Crystal, Space group, Functional, Elastic Debye temperature [K]
orthorhombic AgZn2F5, "Cmcm, #63", DFT (PBEsol), 268.0
orthorhombic Cu2GeSSe2, "Imm2, #44", DFT (PBEsol), 284.5